DFT results

Task: estimate the r2SCAN meta-GGA result for orthorhombic PtSbSn (space group Pmn2₁).
Answer: volume 24 Å³/atom

Q: What does DFT (PBEsol) give for MgHg3RhNi (space group C2/m) (at 12 GPa)?
A: The volume is 18 Å³/atom.